the reaction IrHF5* → IrF5* + H* on Al/Ir-terminated IrAl(110) by optB88-vdW//rev-vdW-DF2 (remark: the same calculation in rev-vdW-DF2 missed its lab check) => activation energy (Ea) relative to the adsorbed reactant state 0.03 eV
low-density non-crystalline InGaZnO₄ (mass density 4.75 g/cm³), Ga atom (bonded to 4 O; 3.21 Å from the defect) at interstitial H (charge +1; as a hydroxyl; nearest metals In at 2.5 Å, In at 2.6 Å, In at 2.7 Å, Zn at 2.9 Å and Ga at 3.2 Å) by r²SCAN (remark: such values missed their lab check; a learned potential made the glass) => ⁷¹Ga quadrupole coupling constant (C_Q) -12.5 MHz, EFG asymmetry parameter η 0.61
the gas-phase dissociation Ni(CO)(CNMe)⁺ → Ni(CNMe) + CO⁺, CNMe: methyl isocyanide by ωB97M-V//ωB97X-D3(BJ) (remark: not checked against measurements; unsure, as CCSD(T) disagrees; the double hybrid and the other functionals disagree) => ΔE of dissociation at 0 K 10.05 eV
gas-phase electron–WO₂F collision process yielding the WO₂⁺ fragment ion, a neutral F atom and 2 free electrons by B2GP-PLYP-D3(BJ)//ωB97X-D3(BJ) (remark: not checked against measurements) => thermodynamic threshold (T = 0 K) 14.82 eV